First-principles data

HSE06 at r2SCAN's lattice run on 4H-SiC [P63mc], interstitial H next to interstitial O, 4H polytype, charge +1, Cs symmetry, local vibrational mode: the highest of 7, mainly a stretch of C-H finished: harmonic vibrational frequency = 3047 cm-1
RPBE at r2SCAN's lattice run on elemental silicon, H_i-Fe_i pair, charge +1, Cs symmetry, local vibrational mode: the 2nd highest of 2, mainly a stretch of Si-H finished: harmonic vibrational frequency (64-site supercell, single k-point) = 1297 cm-1
HSE06 at r2SCAN's lattice run on hafnium zirconate [Pc], H_i-Ta_Hf pair, polar orthorhombic phase, Hf and Zr in alternate (001) planes, charge -2, C1 symmetry, local vibrational mode: the 2nd highest of 3 finished: harmonic vibrational frequency = 1348 cm-1
ωB97X-D3(BJ) run on gaseous HfI2⁺, doublet, cation of: hafnium diiodide finished: harmonic frequency 1 of 3 (lowest to highest) = 51 cm-1, harmonic frequency 2 of 3 (lowest to highest) = 241 cm-1, harmonic frequency 3 of 3 (lowest to highest) = 266 cm-1
r2SCAN+rVV10 run on alpha-cristobalite SiO2 (101) surface carrying 4.9 × 10¹⁴ single silanols/cm², band of the bend of OH bonded to Hf (mixed with the torsion of OH bonded to Si; Hf-O stretch of OH bonded to Hf; one mode per cell) at the reacting site after the step Hf-O-H* + ZrCl4 → Hf-O-ZrCl3* + HCl (earlier: HfCl4 binds at O-H and loses Cl as HCl, then H2O replaces the grafted group's Cl with OH, releasing HCl (three times)), 1.6 nm² cell (remark: such values missed their lab check in r2SCAN+rVV10; the product may have lower forms) finished: harmonic frequency = 468 cm-1, harmonic band position after H → D exchange = 361 cm-1
ωB97X-D3(BJ) run on gaseous InClBr, name: bromochloroindium finished: harmonic frequency 1 of 3 (lowest to highest) = 75 cm-1, harmonic frequency 2 of 3 (lowest to highest) = 250 cm-1, harmonic frequency 3 of 3 (lowest to highest) = 357 cm-1
ωB97X-D3(BJ) run on gaseous SO3⁺, doublet, cation of: sulfur trioxide finished: harmonic frequency 1 of 6 (lowest to highest) = 253 cm-1, harmonic frequency 2 of 6 (lowest to highest) = 418 cm-1, harmonic frequency 3 of 6 (lowest to highest) = 448 cm-1, harmonic frequency 4 of 6 (lowest to highest) = 836 cm-1, harmonic frequency 5 of 6 (lowest to highest) = 1233 cm-1, harmonic frequency 6 of 6 (lowest to highest) = 1536 cm-1
rev-vdW-DF2 run on H–Ge(100)(2×1) with one Ge–H bond per dimer atom, band of the symmetric C-H stretch of CH3 bonded to N (6 modes per cell) at the reacting site after the step Ge-H* + Hf(NMe2)4 → Ge-Hf(NMe2)3* + HNMe2, 1.3 nm² cell (remark: the product may have lower forms) finished: intensity-weighted mean harmonic frequency = 2864 cm-1
rev-vdW-DF2 run on β-phase Si3N4 (0001) surface with areal densities of 6.0 NH2/nm² and 6.0 NH/nm², band of the wag of NH2 bonded to Hf and Si (the higher in wavenumber of 2 such; one mode per cell) at the reacting site after the step N-H* + Hf(OMe)4 → N-Hf(OMe)3* + MeOH, 1.5 nm² cell (remark: such values missed their lab check in r2SCAN+rVV10; the product may have lower forms) finished: harmonic frequency = 871 cm-1
RPBE at r2SCAN's lattice run on monoclinic zirconium(IV) oxide [P2_1/c], H_i-Sc_Zr pair, charge 0, C1 symmetry, local vibrational mode: the 2nd highest of 3, a bend or wag of H across its bond to O finished: harmonic vibrational frequency = 900 cm-1
DFT-PBEsol run on bare Ru(0001) surface, band of the Al-Cl stretch of Cl bonded to Al (one mode per cell) at the reacting site after the step AlCl3 → AlCl2* + Cl*, 1.0 nm² cell (remark: such values missed their lab check in r2SCAN+rVV10; the product may have lower forms) finished: harmonic frequency = 540 cm-1
HSE06 at r2SCAN's lattice run on indium monophosphide, V_In-Si_In pair, charge -2, Cs symmetry, local vibrational mode: the 3rd highest of 6 found about its light atoms (remark: further local modes may be missing) finished: harmonic vibrational frequency (64-site supercell, single k-point) = 397 cm-1
ωB97X-D3(BJ) run on gaseous SeO2⁺, doublet, cation of: selenium dioxide finished: harmonic frequency 1 of 3 (lowest to highest) = 265 cm-1, harmonic frequency 2 of 3 (lowest to highest) = 738 cm-1, harmonic frequency 3 of 3 (lowest to highest) = 1124 cm-1
HSE06 at r2SCAN's lattice run on monoclinic HfO2 [P21/c], C on O's site next to S on O's site, charge +4, at a 3-fold site of O, C1 symmetry, local vibrational mode: the highest of 3, mainly a stretch of O-C (remark: its lab check passed, but had no case like this) finished: harmonic vibrational frequency = 1382 cm-1
RPBE at r2SCAN's lattice run on bixbyite In2O3 [Ia-3], interstitial N, charge +1, C1 symmetry, local vibrational mode: the only one, mainly a stretch of O-N (remark: its lab check passed, but had no case like this) finished: harmonic vibrational frequency = 1402 cm-1
DFT-r2SCAN run on zinc-blende SiGe, H_i-H_i pair, an ordered alloy, charge 0, C2v symmetry, local vibrational mode: the highest of 4, mainly a stretch of H-H finished: harmonic vibrational frequency = 3895 cm-1, harmonic vibrational frequency (64-site supercell, single k-point) = 3872 cm-1, wavenumber ν̃ in the harmonic approximation for ²H on both H sites of the defect = 2756 cm-1
RPBE at r2SCAN's lattice run on rhombohedral lanthanum aluminium oxide, H_i, charge +1, C1 symmetry, local vibrational mode: the 2nd highest of 3, a bend or wag of H across its bond to O finished: harmonic vibrational frequency = 1126 cm-1
DFT-r2SCAN run on corundum (aluminum(III) oxide), N_i, charge 0, C1 symmetry, further mode above the host's phonon bands: the only one, largest on an Al with 6 O as neighbours finished: harmonic vibrational frequency = 917 cm-1
ωB97X-D3(BJ) run on gaseous CHFCl, name: chlorofluoromethyl radical finished: harmonic frequency 1 of 6 (lowest to highest) = 413 cm-1, harmonic frequency 2 of 6 (lowest to highest) = 716 cm-1, harmonic frequency 3 of 6 (lowest to highest) = 868 cm-1, harmonic frequency 4 of 6 (lowest to highest) = 1194 cm-1, harmonic frequency 5 of 6 (lowest to highest) = 1310 cm-1, harmonic frequency 6 of 6 (lowest to highest) = 3203 cm-1
ωB97X-D3(BJ) run on gaseous MoO2Br⁺, singlet, cation of: bromodioxomolybdenum finished: harmonic frequency 1 of 6 (lowest to highest) = 191 cm-1, harmonic frequency 2 of 6 (lowest to highest) = 198 cm-1, harmonic frequency 3 of 6 (lowest to highest) = 343 cm-1, harmonic frequency 4 of 6 (lowest to highest) = 428 cm-1, harmonic frequency 5 of 6 (lowest to highest) = 1097 cm-1, harmonic frequency 6 of 6 (lowest to highest) = 1147 cm-1
ωB97X-D3(BJ) run on gaseous FCN⁺, doublet, cation of: cyanogen fluoride finished: harmonic frequency 1 of 4 (lowest to highest) = 419 cm-1, harmonic frequency 2 of 4 (lowest to highest) = 487 cm-1, harmonic frequency 3 of 4 (lowest to highest) = 1186 cm-1, harmonic frequency 4 of 4 (lowest to highest) = 2234 cm-1
r2SCAN+rVV10 run on hydroxylated MgO(111), with 13.1 bridging OH per nm², gain peak (mostly the antisymmetric C-H stretch of CH3 bonded to Si) in the infrared difference spectrum (after less before, reacting groups only, field normal to the surface, 20 cm-1 line width) of the step O-H* + SiMe3(NMe2) → O-SiMe3* + HNMe2, 0.9 nm² cell (remark: such values missed their lab check in r2SCAN+rVV10; the product may have lower forms) finished: harmonic frequency = 3078 cm-1
PBEsol at r2SCAN's lattice run on indium gallium zinc oxide [P2/m], Si_Ga-Al_Ga pair, Ga and Zn ordered in rows, charge +1, C1 but nearly Cs symmetry, local vibrational mode: the highest of 6, mainly a stretch of O-Si (remark: its lab check passed, but had no case like this) finished: harmonic vibrational frequency = 871 cm-1
ωB97X-D3(BJ) run on gaseous SeOCl2, name: dichlorooxoselenium finished: harmonic frequency 1 of 6 (lowest to highest) = 161 cm-1, harmonic frequency 2 of 6 (lowest to highest) = 248 cm-1, harmonic frequency 3 of 6 (lowest to highest) = 285 cm-1, harmonic frequency 4 of 6 (lowest to highest) = 387 cm-1, harmonic frequency 5 of 6 (lowest to highest) = 416 cm-1, harmonic frequency 6 of 6 (lowest to highest) = 1058 cm-1